Calculated properties

At the r2SCAN level, Al3GaAs4 [P-43m] (remark: doubtful: it includes the strain energy of another functional's geometry) shows a GaAs–AlAs mixing energy (F4̄3m endmembers as reference) of 2.482 meV atom⁻¹.